compound; space group; method; remark; result
Sc₂MgPd₃; P3̄m1; r2SCAN; -; "wavelength of the dip in reflectivity 400 nm; minimum reflectance of the dip 29 %"
CsCeSnSe₃; P2₁/m; r2SCAN+rVV10; -; "mean atoms-in-molecules (AIM) charge on Cs 0.80 e; mean atoms-in-molecules (AIM) charge on Ce 1.80 e; mean atoms-in-molecules (AIM) charge on Sn 0.72 e; mean atoms-in-molecules (AIM) charge on Se -1.11 e"
SrPa₄O₁₀; I4/mmm; r2SCAN; -; "unscreened Drude plasma frequency ħω_p 1.08 eV; minimum Drude plasma frequency over polarization directions 0.48 eV; lowest bulk plasmon energy 15.51 eV; opaque-surface solar absorptance α_sol 81 %; VLT (10 nm film) 94 %; spectral width of the hyperbolic regime 0.00 eV"
VAgAu₄; Pmmm; r2SCAN; -; magnetic moment per atom 0.00 μB per atom
ScCo₂SiC; Cmcm; r2SCAN; -; "volume-normalized absorption cross section of a small nanosphere in water (400–700 nm) 13 μm²/μm³; volume-normalized absorption cross section of a small nanosphere in water (700–1350 nm) 4.4 μm²/μm³"
Pb₅(PO₄)₃Br; P6₃/m; r2SCAN; -; E_f -2.01 eV atom⁻¹
La₃Pt₄Al₇; C2/m; r2SCAN; -; elastic constant C46 -0.2 GPa
Sr2Au3Zn4Al; P-4m2; r2SCAN; -; "imaginary dielectric function ε2 (interband only) at 0.5 eV 66; imaginary dielectric function ε2 (interband only) at 0.75 eV 45; imaginary dielectric function ε2 (interband only) at 1 eV 34; imaginary dielectric function ε2 (interband only) at 1.25 eV 28; imaginary dielectric function ε2 (interband only) at 1.5 eV 23; imaginary dielectric function ε2 (interband only) at 2 eV 16"
TlCdAlF₆; Imma; r2SCAN; -; "electron effective mass along [100] 0.77 m₀; electron effective mass along [010] 0.90 m₀; effective electron mass in the c direction 1.9 m₀"
ordered Zr₀.₅Ti₀.₅Rh₂Zn; P4/mmm; r2SCAN; -; mean atomic volume 14.6 A^3/atom
Ta₄InSiC₂; P6̄m2; r2SCAN; -; mean atomic volume 14.6 A^3/atom
Rb₂Pm₂HfTe₆; C2/m; HSE06; 4f levels left out; theoretical bandgap 1.50 eV